First-principles data

GGA-PBEsol predicts that TiNb3Ir4Co4 (Imm2) has an E_form of -0.47 eV/atom. vdW-DF-cx predicts that Pd3CuZn (Cmcm) (remark: doubtful: it includes the strain energy of another functional's geometry) has an E_form of -0.31 eV/atom. In the lab, Ti3Al (P63/mmc) shows a formation enthalpy of -100.4 kJ/mol (300 K). HSE06 predicts that Ti3Al (P63/mmc) has an E_form of -0.30 eV/atom. When CdSe (α, P63mc) is measured, the formation enthalpy is -142 kJ/mol, or -0.7359 eV/atom (298.15 K, third-law evaluation of vapour pressures, Knudsen torsion effusion). MACE-MPA-0 (machine-learned potential) gives CdSe (P42/mnm) an E_form of -0.61 eV/atom. SOGGA11 gives SrYAuSe3 (P21/m) an E_form of -1.48 eV/atom. MS0 predicts that SrRh2Bi2 (P21/m) (remark: doubtful: it includes the strain energy of another functional's geometry) has an E_form of -0.46 eV/atom. r²SCAN+rVV10 gives La3Co2Ni4 (C2/m) an E_form of -0.09 eV/atom. Measurements on Mg2SiO4 (Pnma) find a formation enthalpy of -512.9 kcal/mol, or -3.177 eV/atom (forsterite, 298 K). SevenNet-0 (machine-learned potential) predicts that forsterite (Mg2SiO4) has an E_form of -2.85 eV/atom. SOGGA gives Mo2Co3Si4 (Imm2) (remark: doubtful: it includes the strain energy of another functional's geometry) an E_form of -0.44 eV/atom. GGA-PBEsol predicts that Co6HfGe4 (P-6m2) has an E_form of -0.38 eV/atom. HSE06+D3(BJ) gives ScIn2Se4 (R-3m) (remark: doubtful: it includes the strain energy of another functional's geometry) an E_form of -0.98 eV/atom. HSE06 predicts that Y7CoI12 (R-3) has an E_form of -1.47 eV/atom.